DFT results

compound  system  method  remark  result
free-standing (100) slab of antipolar orthorhombic (Pbca) HfO$_{2}$ with 6 cation layers  Miller indices referred to a 10.0 × 5.2 × 5.0 Å cell, clean surface  r2SCAN+rVV10  not checked against measurements  average nearest-neighbour bond length in cation plane 1 counted inwards from the surface (mean of upper and lower faces) 2.075 angstrom; average nearest-neighbour bond length in cation plane 2 counted inwards from the surface (mean of upper and lower faces) 2.128 angstrom; average nearest-neighbour bond length in cation plane 3 counted inwards from the surface (mean of upper and lower faces) 2.135 angstrom
free-standing (010) slab of antipolar orthorhombic (Pbca) Hf$_{0.5}$Zr$_{0.5}$O$_{2}$ with 6 cation layers  (hkl) in the 10.0 × 5.2 × 5.1 Å cell setting, Hf/Zr ordered in alternate planes, in-plane ε$_{xx}$ = ε$_{yy}$ = -3%, no adsorbates  r2SCAN+rVV10  not checked against measurements  average nearest-neighbour bond length in cation plane 1 counted inwards from the surface (mean of upper and lower faces) 2.046 angstrom; average nearest-neighbour bond length in cation plane 2 counted inwards from the surface (mean of upper and lower faces) 2.117 angstrom; average nearest-neighbour bond length in cation plane 3 counted inwards from the surface (mean of upper and lower faces) 2.123 angstrom
isolated slab with 2 metal-atom layers built from bulk P21/c ZrO$_{2}$ in the (010) orientation  zero adsorbate coverage  r2SCAN+rVV10  not checked against measurements; it may have no barrier to the lower form; only metastable  average bond length in cation layer 1 from the surface with the higher vacuum level 2.084 angstrom; average bond length in cation layer 2 from the surface with the higher vacuum level 2.048 angstrom
substrate-free film of 10 cation layers cut parallel to (0001) from a wurtzite-type AlN crystal (P63mc)  2×2 cell, with 1 × (N³⁻ added on the positive face and N³⁻ taken off on the negative face) per 33 Å² cell  r2SCAN+rVV10  not checked against measurements  mean bond length in cation plane 1 from the P+ surface 1.898 angstrom; mean bond length in cation plane 2 from the P+ surface 1.890 angstrom; mean bond length in cation plane 3 from the P+ surface 1.887 angstrom; mean bond length in cation plane 4 from the P+ surface 1.887 angstrom; mean bond length in cation plane 5 from the P+ surface 1.887 angstrom; mean bond length in cation plane 6 from the P+ surface 1.887 angstrom